We ran DFT (r2SCAN) on rhombohedral Ti2WMoC4 (11-20) [R3m, No. 160] (film 4.6 angstroms in thickness) and found that its specific surface energy is 3.20 J m⁻². When monoclinic GaAlB2P4 (010) [Cm, No. 8] (film 3.5 angstroms in thickness) is calculated with PET-OMat-S (machine-learned potential), the specific surface energy is 0.66 J m⁻². When tetragonal Ba2O (100) [P4/nmm, No. 129] (film 10.1 angstroms in thickness) is calculated with DFT (PBEsol), the specific surface energy is 0.27 J m⁻². When the (110) surface of LaZrPd2 [P4/mmm] (7.1 Å film) is calculated with DFT (PBEsol), the specific surface energy is 1.14 J m⁻². We ran DFT (r2SCAN) on rhombohedral TaTiSi2 (11-20) [R-3m, No. 166] (film 5.4 angstroms in thickness) and found that its specific surface energy is 1.99 J m⁻². We ran DFT (PBEsol) on the (11-20) surface of TaWN2 [P3m1] (7.5 Å film) (remark: doubtful: the cells may differ in a second way, such as a distortion that only some of them made, so their differences needn't come from the stated change) and found that its specific surface energy is 1.55 J m⁻². When monoclinic InGaTe3 (010) [Cc, No. 9] (film 19.2 angstroms in thickness) is calculated with SCAN+rVV10 (remark: doubtful: it includes the strain energy of another functional's geometry), the specific surface energy is 0.37 J m⁻². When wolframite-type iron(II) molybdate (001) (film 9.8 angstroms in thickness) is calculated with PET-OMat-S (machine-learned potential), the specific surface energy is 0.63 J m⁻². When rhombohedral In5NP4 (11-20) [R3m, No. 160] (film 4.0 angstroms in thickness) is calculated with PET-MAD-S 1.6+D3(BJ) (machine-learned potential), the specific surface energy is 0.64 J m⁻². When trigonal CoPtCu4 (10-10) [P-3m1, No. 164] (film 9.0 angstroms in thickness) is calculated with PET-OMat-S (machine-learned potential), the specific surface energy is 1.62 J m⁻². We ran DFT (PBEsol) on orthorhombic Ni2SnSb (010) [Pbcm, No. 57] (film 10.2 angstroms in thickness) and found that its specific surface energy is 1.22 J m⁻². When orthorhombic BaMg2Au (001) [Cmcm, No. 63] (film 8.4 angstroms in thickness) is calculated with BEEF-vdW (remark: doubtful: it includes the strain energy of another functional's geometry), the specific surface energy is 0.65 J m⁻². When orthorhombic HfPt2Cu (001) [Pmmn, No. 59] (film 9.6 angstroms in thickness) is calculated with DFT (LDA) (remark: doubtful: it includes the strain energy of another functional's geometry), the specific surface energy is 2.08 J m⁻². We ran N12 on the (100) surface of Cu2GeS3 [Imm2] (7.5 Å film) (remark: doubtful: it includes the strain energy of another functional's geometry) and found that its specific surface energy is 0.26 J m⁻². When orthorhombic NbWMo2 (100) [Immm, No. 71] (film 7.9 angstroms in thickness) is calculated with optB88-vdW (remark: doubtful: it includes the strain energy of another functional's geometry), the specific surface energy is 3.50 J m⁻². When tetragonal Ta2Nb (100) [I4/mmm, No. 139] (film 8.2 angstroms in thickness) is calculated with r2SCAN+SOC (remark: doubtful: it includes the strain energy of another functional's geometry), the specific surface energy is 2.61 J m⁻².